At the GGA-PBEsol level, the band of the rock of SiH2 bonded to I and O (mixed with the twist of SiH2 bonded to I and O; skeletal bend at SiH2 bonded to I and O; one mode per cell) at the reacting site before the step O-SiH2I* + H2O → O-SiH2(OH)* + HI (earlier: SiH2I2 binds at O-H and loses I as HI) on α-cristobalite SiO2(101) with 4.9 single silanols per nm² (1.6 nm² cell) (remark: not checked against measurements; rough, from few k-points) shows an in-plane IR intensity per cell (x + y) of 19 km/mol. At the GGA-PBEsol level, the band of the bend of SiH bonded to B and two Si (mixed with the rock of BH2 bonded to two Si; the higher in wavenumber of 2 such; one mode per cell) at the reacting site after the step BH3(g) + H* → BH2* + H2(g) (at a surface Si atom) on Si(001)-2x1 with a chemisorbed H layer (2.4 nm² per periodic cell) (remark: not checked against measurements; the product may have lower forms) shows an IR intensity per cell from the dynamic dipole normal to the surface of 0.1 km/mol. According to rev-vdW-DF2, the band of the bend of GeH bonded to three Ge (4 modes per cell) at the reacting site before the step H2S(g) → SH* + H* (at two bonded surface atoms (bare Ge and bare Ge)) on Ge(110) covered with hydrogen except at the reacting site (1.4 nm² per periodic cell) (remark: not checked against measurements) has an IR intensity per cell from the dynamic dipole normal to the surface of 3.4 km/mol. According to GGA-PBEsol, the band of the Hf-O stretch of OH bonded to two Hf (mixed with the skeletal bend at Hf bonded to three Cl and three O; one mode per cell) at the reacting site before the step O-HfCl3* + H2O → O-HfCl2(OH)* + HCl (earlier: HfCl4 binds at O-H and loses Cl as HCl) on hydroxylated m-HfO2(-111) with 2.3 terminal and 2.3 bridging OH groups per nm² (1.3 nm² per periodic cell) (remark: not checked against measurements; less sure, as it couples to atoms that were held; rough, from few k-points) has an in-plane IR intensity per cell (x + y) of 130 km/mol. According to GGA-PBEsol, the band of the antisymmetric N-H stretch of weakly hydrogen-bonded NH2 bonded to Si (2 modes per cell) at the reacting site after the step N-MoF5* + N2H4 → N-MoF4(NHNH2)* + HF (earlier: MoF6 binds at N-H and loses F as HF; one surface proton had also moved) on (0001) face of beta-Si3N4 carrying 6.0 NH2 sites and 6.0 NH sites per nm² (1.5 nm² per periodic cell) (remark: not checked against measurements; the product may have lower forms; rough, from few k-points) has an in-plane IR intensity per cell (x + y) of 130 km/mol.